Relaxed structures from a DFT study of Ir(Me-amd)(CO)2 adsorbed on Ir(111) precovered with 5.6 NH per nm²

They can include metastable forms and reference structures, such as a clean host or a free molecule. Learned potentials proposed many of the starting structures, and made any amorphous part.

A slab (C6H18Ir151N11O2), relaxed in rev-vdW-DF2 with the first 100 atoms held:
188
Lattice="13.643 0 0 -6.8215 11.8152 0 0 0 30" pbc="T T F"
Ir 1.364 0.788 6
Ir 4.093 0.788 6
Ir 6.822 0.788 6
Ir 9.55 0.788 6
Ir 12.279 0.788 6
Ir 0 3.151 6
Ir 2.729 3.151 6
Ir 5.457 3.151 6
Ir 8.186 3.151 6
Ir 10.914 3.151 6
Ir -1.364 5.514 6
Ir 1.364 5.514 6
Ir 4.093 5.514 6
Ir 6.822 5.514 6
Ir 9.55 5.514 6
Ir -2.729 7.877 6
Ir 0 7.877 6
Ir 2.729 7.877 6
Ir 5.457 7.877 6
Ir 8.186 7.877 6
Ir -4.093 10.24 6
Ir -1.364 10.24 6
Ir 1.364 10.24 6
Ir 4.093 10.24 6
Ir 6.822 10.24 6
Ir 0 0 8.228
Ir 2.729 0 8.228
Ir 5.457 0 8.228
Ir 8.186 0 8.228
Ir 10.914 0 8.228
Ir -1.364 2.363 8.228
Ir 1.364 2.363 8.228
Ir 4.093 2.363 8.228
Ir 6.822 2.363 8.228
Ir 9.55 2.363 8.228
Ir -2.729 4.726 8.228
Ir 0 4.726 8.228
Ir 2.729 4.726 8.228
Ir 5.457 4.726 8.228
Ir 8.186 4.726 8.228
Ir -4.093 7.089 8.228
Ir -1.364 7.089 8.228
Ir 1.364 7.089 8.228
Ir 4.093 7.089 8.228
Ir 6.822 7.089 8.228
Ir -5.457 9.452 8.228
Ir -2.729 9.452 8.228
Ir 0 9.452 8.228
Ir 2.729 9.452 8.228
Ir 5.457 9.452 8.228
Ir 0 1.575 10.456
Ir 2.729 1.575 10.456
Ir 5.457 1.575 10.456
Ir 8.186 1.575 10.456
Ir 10.914 1.575 10.456
Ir -1.364 3.938 10.456
Ir 1.364 3.938 10.456
Ir 4.093 3.938 10.456
Ir 6.822 3.938 10.456
Ir 9.55 3.938 10.456
Ir -2.729 6.301 10.456
Ir 0 6.301 10.456
Ir 2.729 6.301 10.456
Ir 5.457 6.301 10.456
Ir 8.186 6.301 10.456
Ir -4.093 8.664 10.456
Ir -1.364 8.664 10.456
Ir 1.364 8.664 10.456
Ir 4.093 8.664 10.456
Ir 6.822 8.664 10.456
Ir -5.457 11.028 10.456
Ir -2.729 11.028 10.456
Ir 0 11.028 10.456
Ir 2.729 11.028 10.456
Ir 5.457 11.028 10.456
Ir 1.364 0.788 12.684
Ir 4.093 0.788 12.684
Ir 6.822 0.788 12.684
Ir 9.55 0.788 12.684
Ir 12.279 0.788 12.684
Ir 0 3.151 12.684
Ir 2.729 3.151 12.684
Ir 5.457 3.151 12.684
Ir 8.186 3.151 12.684
Ir 10.914 3.151 12.684
Ir -1.364 5.514 12.684
Ir 1.364 5.514 12.684
Ir 4.093 5.514 12.684
Ir 6.822 5.514 12.684
Ir 9.55 5.514 12.684
Ir -2.729 7.877 12.684
Ir 0 7.877 12.684
Ir 2.729 7.877 12.684
Ir 5.457 7.877 12.684
Ir 8.186 7.877 12.684
Ir -4.093 10.24 12.684
Ir -1.364 10.24 12.684
Ir 1.364 10.24 12.684
Ir 4.093 10.24 12.684
Ir 6.822 10.24 12.684
Ir 13.639 0 14.846
Ir 2.735 0 14.921
Ir 8.187 0.009 14.894
Ir 1.367 2.361 14.925
Ir 4.092 2.372 14.891
Ir 6.816 2.363 14.921
Ir 9.548 2.367 14.872
Ir 12.279 2.354 14.927
Ir -0.002 4.727 14.857
Ir 2.725 4.736 14.924
Ir 5.454 4.725 14.853
Ir 8.184 4.718 14.925
Ir 10.915 4.718 14.912
Ir -4.093 7.096 14.89
Ir -1.368 7.083 14.925
Ir 1.354 7.095 14.918
Ir 4.103 7.087 14.896
Ir 6.828 7.073 14.902
Ir -0.002 9.438 14.926
Ir -5.456 9.452 14.908
Ir -2.725 9.458 14.878
Ir 2.732 9.455 14.883
Ir 5.458 9.454 14.92
Ir -1.359 11.808 14.918
Ir 4.091 11.812 14.931
Ir 0.002 1.569 17.12
Ir 8.152 1.604 17.134
Ir 10.898 1.575 17.121
Ir -1.318 3.91 17.126
Ir 6.77 3.911 17.127
Ir -2.732 6.293 17.139
Ir 2.73 6.31 17.116
Ir -1.378 8.625 17.136
Ir 6.826 8.615 17.067
Ir -4.132 8.7 17.148
Ir -5.494 11.001 17.126
Ir 0.044 11.036 17.12
Ir 5.502 1.539 17.158
Ir 2.743 1.607 17.156
Ir 1.419 3.908 17.161
Ir 9.553 3.938 17.233
Ir 4.06 3.976 17.158
Ir -0.037 6.309 17.151
Ir 5.499 6.309 17.151
Ir 8.19 6.339 17.161
Ir 4.157 8.655 17.17
Ir -2.737 11.022 17.223
Ir 2.757 11.027 17.162
Ir 5.402 10.998 17.163
Ir 1.316 8.634 17.301
N 4.101 0.846 18.432
N 9.54 2.288 18.433
N 0.035 4.717 18.39
N 5.45 4.733 18.409
N 9.545 5.576 18.438
N 2.803 7.825 18.428
N -2.722 9.377 18.43
N 1.368 10.318 18.444
N 6.801 11.807 18.363
H 0.04 0.055 19.415
H 0.025 4.679 19.415
H 5.448 4.725 19.433
H 4.096 0.86 19.457
H 9.542 2.267 19.458
H 9.553 5.58 19.463
H 2.803 7.793 19.452
H -2.721 9.366 19.455
H 1.343 10.341 19.468
H 5.247 8.418 19.85
H 8.406 8.975 20.112
H 3.807 11.391 20.078
C 5.252 8.501 20.955
C 8.231 8.991 21.205
C 3.915 11.236 21.17
O -0.663 3.071 21.331
H 4.214 8.46 21.313
H 5.802 7.637 21.352
C 5.9 9.776 21.36
C 2.027 0.702 21.54
O 3.16 0.95 21.485
C -0.302 1.976 21.457
H 7.958 7.97 21.519
H 3.24 10.417 21.472
N 5.282 10.953 21.544
Ir 0.244 0.203 21.572
N 7.211 9.947 21.579
H 10.405 0.332 21.689
H -4.473 9.256 21.712

A slab (H9Ir150N9), relaxed in rev-vdW-DF2 with the first 100 atoms held:
168
Lattice="13.643 0 0 -6.8215 11.8152 0 0 0 30" pbc="T T F"
Ir 1.364 0.788 6
Ir 4.093 0.788 6
Ir 6.821 0.788 6
Ir 9.55 0.788 6
Ir 12.279 0.788 6
Ir 0 3.151 6
Ir 2.729 3.151 6
Ir 5.457 3.151 6
Ir 8.186 3.151 6
Ir 10.914 3.151 6
Ir -1.364 5.514 6
Ir 1.364 5.514 6
Ir 4.093 5.514 6
Ir 6.822 5.514 6
Ir 9.55 5.514 6
Ir -2.729 7.877 6
Ir 0 7.877 6
Ir 2.729 7.877 6
Ir 5.457 7.877 6
Ir 8.186 7.877 6
Ir -4.093 10.24 6
Ir -1.364 10.24 6
Ir 1.364 10.24 6
Ir 4.093 10.24 6
Ir 6.822 10.24 6
Ir 0 0 8.228
Ir 2.729 0 8.228
Ir 5.457 0 8.228
Ir 8.186 0 8.228
Ir 10.914 0 8.228
Ir -1.364 2.363 8.228
Ir 1.364 2.363 8.228
Ir 4.093 2.363 8.228
Ir 6.822 2.363 8.228
Ir 9.55 2.363 8.228
Ir -2.729 4.726 8.228
Ir 0 4.726 8.228
Ir 2.729 4.726 8.228
Ir 5.457 4.726 8.228
Ir 8.186 4.726 8.228
Ir -4.093 7.089 8.228
Ir -1.364 7.089 8.228
Ir 1.364 7.089 8.228
Ir 4.093 7.089 8.228
Ir 6.821 7.089 8.228
Ir -5.457 9.452 8.228
Ir -2.729 9.452 8.228
Ir 0 9.452 8.228
Ir 2.729 9.452 8.228
Ir 5.457 9.452 8.228
Ir 0 1.575 10.456
Ir 2.729 1.575 10.456
Ir 5.457 1.575 10.456
Ir 8.186 1.575 10.456
Ir 10.914 1.575 10.456
Ir -1.364 3.938 10.456
Ir 1.364 3.938 10.456
Ir 4.093 3.938 10.456
Ir 6.822 3.938 10.456
Ir 9.55 3.938 10.456
Ir -2.729 6.301 10.456
Ir 0 6.301 10.456
Ir 2.729 6.301 10.456
Ir 5.457 6.301 10.456
Ir 8.186 6.301 10.456
Ir -4.093 8.665 10.456
Ir -1.364 8.665 10.456
Ir 1.364 8.665 10.456
Ir 4.093 8.665 10.456
Ir 6.821 8.665 10.456
Ir -5.457 11.027 10.456
Ir -2.729 11.027 10.456
Ir 0 11.027 10.456
Ir 2.729 11.027 10.456
Ir 5.457 11.027 10.456
Ir 1.364 0.788 12.684
Ir 4.093 0.788 12.684
Ir 6.821 0.788 12.684
Ir 9.55 0.788 12.684
Ir 12.279 0.788 12.684
Ir 0 3.151 12.684
Ir 2.729 3.151 12.684
Ir 5.457 3.151 12.684
Ir 8.186 3.151 12.684
Ir 10.914 3.151 12.684
Ir -1.364 5.514 12.684
Ir 1.364 5.514 12.684
Ir 4.093 5.514 12.684
Ir 6.822 5.514 12.684
Ir 9.55 5.514 12.684
Ir -2.729 7.877 12.684
Ir 0 7.877 12.684
Ir 2.729 7.877 12.684
Ir 5.457 7.877 12.684
Ir 8.186 7.877 12.684
Ir -4.093 10.24 12.684
Ir -1.364 10.24 12.684
Ir 1.364 10.24 12.684
Ir 4.093 10.24 12.684
Ir 6.822 10.24 12.684
Ir 0.002 0.007 14.892
Ir 5.449 0.002 14.881
Ir 1.361 2.367 14.885
Ir 4.092 2.375 14.895
Ir 6.831 2.368 14.905
Ir 9.553 2.368 14.893
Ir 12.27 2.37 14.92
Ir 0.002 4.739 14.917
Ir 2.719 4.721 14.897
Ir 5.466 4.726 14.907
Ir 8.186 4.735 14.878
Ir 10.919 4.714 14.915
Ir -1.369 7.09 14.873
Ir 1.356 7.089 14.94
Ir 4.091 7.097 14.906
Ir 6.827 7.091 14.937
Ir 9.548 7.084 14.929
Ir -5.452 9.449 14.884
Ir -2.733 9.442 14.908
Ir 0.005 9.441 14.907
Ir 5.459 9.441 14.92
Ir 2.728 9.454 14.893
Ir -4.103 11.809 14.898
Ir 1.374 11.81 14.898
Ir 4.095 11.809 14.919
Ir 2.781 1.542 17.071
Ir 0.002 1.576 17.108
Ir 5.456 1.589 17.062
Ir 10.897 1.558 17.134
Ir 6.815 3.886 17.137
Ir 9.536 3.936 17.115
Ir 2.725 6.225 17.124
Ir -2.71 6.291 17.103
Ir 5.412 6.306 17.144
Ir 4.084 8.668 17.118
Ir -2.757 11.01 17.059
Ir 5.509 11.05 17.099
Ir -0.081 11.072 17.071
Ir 8.134 1.54 17.154
Ir 1.382 3.906 17.16
Ir 4.08 3.881 17.163
Ir 8.165 6.27 17.205
Ir -4.011 8.661 17.167
Ir -1.407 8.734 17.163
Ir 1.379 8.693 17.203
Ir 2.712 11.02 17.233
Ir -5.422 11.094 17.163
Ir -1.431 3.865 17.279
Ir 0.055 6.31 17.302
Ir 6.78 8.639 17.285
N 9.525 0.843 18.437
N 0.062 3.075 18.431
N 8.173 4.635 18.427
N -1.429 5.517 18.437
N 4.083 5.47 18.426
N 8.273 7.876 18.425
N -0.054 7.986 18.44
N 6.833 10.332 18.426
N 2.795 9.412 18.467
H 4.075 5.459 19.45
H 6.826 10.365 19.45
H 9.532 0.847 19.461
H 0.083 3.043 19.454
H 8.164 4.609 19.452
H -1.462 5.531 19.461
H 8.277 7.868 19.45
H -0.036 8.018 19.465
H 2.785 9.412 19.493
